Simulation summary

Task: estimate the DFT (r2SCAN) result for an O atom (bonded to 1 In, 1 Ga and 1 Zn at 1.91 to 2.08 Å) in a-InGaZnO₄ model prepared by cooling at 270 K/ps (sample 5, generated by quenching, no defect introduced) (remark: such values missed their lab check; a learned potential made the glass).
Answer: quadrupole coupling C_Q of ¹⁷O -3.53 MHz and field-gradient asymmetry η 0.86

Task: estimate the DFT (r2SCAN) result for an O atom (bonded to 2 In, 1 Ga and 1 Zn at 1.85 to 2.23 Å) in amorphous In-Ga-Zn-O (In:Ga:Zn = 5:1:3) (sample 1, generated by quenching, no defect introduced) (remark: such values missed their lab check; a learned potential made the glass).
Answer: quadrupole coupling C_Q of ¹⁷O 2.97 MHz and field-gradient asymmetry η 0.66

Q: What does DFT (r2SCAN) give for an O atom (bonded to 2 In and 1 Ga; to 3 In and 1 Ga without the defect; 1.67 Å from the defect) at an O vacancy (charge +2; the missing O was bonded to 3 In; nearest metals In at 1.9 Å, In at 2.3 Å, In at 2.4 Å, In at 3.1 Å and Ga at 3.2 Å) in amorphous indium-gallium oxide (1:1 In:Ga) (remark: such values missed their lab check; a learned potential made the glass; the sign means little, as η is near 1)?
A: The quadrupole coupling C_Q of ¹⁷O is 4.56 MHz and the field-gradient asymmetry η is 0.94.

Q: What does r²SCAN with semicore states give for an O atom (bonded to 2 In, 1 Ga and 1 Zn at 1.93 to 2.47 Å) in amorphous In-Ga-Zn oxide (In:Ga:Zn = 3:1:2) (defect-free, quenched sample 4) (remark: such values missed their lab check; a learned potential made the glass)?
A: The quadrupole coupling C_Q of ¹⁷O is 1.86 MHz.

Task: estimate the HSE06 on r²SCAN geometries result for an O atom (bonded to 2 In and 1 Zn at 1.89 to 2.12 Å) in amorphous In-Ga-Zn-O (In:Ga:Zn = 2:1:1) (sample 7, generated by quenching, no defect introduced) (remark: such values missed their lab check; a learned potential made the glass).
Answer: quadrupole coupling C_Q of ¹⁷O 4.28 MHz

Task: estimate the HSE06 on r²SCAN geometries result for an O atom (bonded to 2 In and 2 Zn; 2.79 Å from the defect) at interstitial H (charge +1; as a hydroxyl; nearest metals Zn at 2.5 Å, Zn at 2.6 Å, In at 2.8 Å, Zn at 2.9 Å and Zn at 3.0 Å) in amorphous In-Ga-Zn-O (In:Ga:Zn = 2:1:2) (remark: such values missed their lab check; a learned potential made the glass).
Answer: quadrupole coupling C_Q of ¹⁷O 1.54 MHz

Q: What does HSE06 on r²SCAN geometries give for an O atom (bonded to 1 In, 1 Ga and 1 Zn; 2.83 Å from the defect) at an O vacancy holding two H (charge 0; as two H on metals; the missing O was bonded to 1 In, 1 Ga and 2 Zn; nearest metals In at 1.9 Å, Zn at 2.4 Å, Zn at 2.4 Å, Ga at 2.7 Å and Zn at 3.4 Å) in amorphous In-Ga-Zn-O (In:Ga:Zn = 1:1:2) (remark: such values missed their lab check; a learned potential made the glass; includes a lasting rearrangement of the glass)?
A: The quadrupole coupling C_Q of ¹⁷O is 5.25 MHz.

Task: estimate the r²SCAN with semicore states result for an O atom (bonded to 1 In and 2 Ga at 1.86 to 2.15 Å) in amorphous In-Ga-Zn-O (In:Ga:Zn = 4:2:3) (sample 2, generated by quenching, no defect introduced) (remark: such values missed their lab check; a learned potential made the glass).
Answer: quadrupole coupling C_Q of ¹⁷O 5.39 MHz

Q: What does HSE06 on r²SCAN geometries give for an O atom (bonded to 2 In and 1 Ga; 3.45 Å from the defect) at an O vacancy holding two H (charge +2; as one H on metal and a hydroxyl; the missing O was bonded to 2 In and 1 Ga; nearest metals Ga at 1.9 Å, In at 2.1 Å, In at 2.2 Å, Ga at 3.2 Å and Ga at 3.2 Å) in amorphous In-Ga-Zn-O (In:Ga:Zn = 1:3:2) (remark: such values missed their lab check; a learned potential made the glass)?
A: The quadrupole coupling C_Q of ¹⁷O is 4.20 MHz.

Task: estimate the LAK on r²SCAN geometries result for an O atom (bonded to 4 Zn at 1.94 to 2.15 Å) in amorphous In-Zn oxide (In:Zn = 1:3) (defect-free, quenched sample 2) (remark: such values missed their lab check; a learned potential made the glass).
Answer: quadrupole coupling C_Q of ¹⁷O -1.70 MHz

Task: estimate the HSE06 on r²SCAN geometries result for an O atom (bonded to 3 In and 1 Zn; 3.44 Å from the defect) at interstitial H (charge -1; as H on metal; nearest metals In at 1.7 Å, In at 2.1 Å, In at 3.1 Å, In at 3.5 Å and Ga at 4.0 Å) in amorphous In-Ga-Zn-O (In:Ga:Zn = 3:1:1) (remark: such values missed their lab check; a learned potential made the glass; usually not the lowest form at this charge; includes a lasting rearrangement of the glass).
Answer: quadrupole coupling C_Q of ¹⁷O 2.04 MHz

Q: What does DFT (r2SCAN) give for an O atom (bonded to 2 In, 1 Ga and 1 Zn; to 1 In, 1 Ga and 1 Zn without the defect; 2.42 Å from the defect) at an O vacancy holding two H (charge +2; as one H on metal and a hydroxyl; the missing O was bonded to 1 In, 2 Ga and 1 Zn; nearest metals Zn at 1.8 Å, In at 2.0 Å, Ga at 2.4 Å, Ga at 2.8 Å and Ga at 3.2 Å) in amorphous In-Ga-Zn-O (In:Ga:Zn = 1:2:1) (remark: such values missed their lab check; a learned potential made the glass; includes a lasting rearrangement of the glass)?
A: The quadrupole coupling C_Q of ¹⁷O is -2.69 MHz and the field-gradient asymmetry η is 0.56.

Task: estimate the DFT (r2SCAN) result for an O atom (bonded to 4 In; 2.68 Å from the defect) at an O vacancy holding two H (charge +2; as one H on metal and a hydroxyl; the missing O was bonded to 4 In; nearest metals In at 2.1 Å, In at 2.2 Å, In at 2.7 Å, In at 3.1 Å and In at 3.5 Å) in amorphous In-Zn oxide (In:Zn = 2:1) (remark: such values missed their lab check; a learned potential made the glass).
Answer: quadrupole coupling C_Q of ¹⁷O -3.11 MHz and field-gradient asymmetry η 0.81

Task: estimate the DFT (r2SCAN) result for an O atom (bonded to 1 Ga and 2 Zn; 3.38 Å from the defect) at an O vacancy holding one H (charge -1; as H on metal; the missing O was bonded to 2 Ga and 1 Zn; nearest metals Ga at 1.9 Å, Zn at 1.9 Å, Ga at 2.4 Å, Zn at 3.2 Å and Ga at 3.3 Å) in amorphous gallium-zinc oxide (1:1 Ga:Zn) (remark: such values missed their lab check; a learned potential made the glass; metals trap two of the electrons, and in HSE06 such forms are almost never as stable as charge +1).
Answer: quadrupole coupling C_Q of ¹⁷O 5.57 MHz and field-gradient asymmetry η 0.54

Q: What does DFT (r2SCAN) give for an O atom (bonded to 3 In and 1 Zn; 3.94 Å from the defect) at an O vacancy (charge +2; the missing O was bonded to 1 In and 3 Zn; nearest metals Zn at 1.9 Å, In at 2.1 Å, Zn at 2.2 Å, Zn at 3.1 Å and Zn at 3.2 Å) in amorphous indium-zinc oxide (1:1 In:Zn) (remark: such values missed their lab check; a learned potential made the glass)?
A: The quadrupole coupling C_Q of ¹⁷O is -2.55 MHz and the field-gradient asymmetry η is 0.28.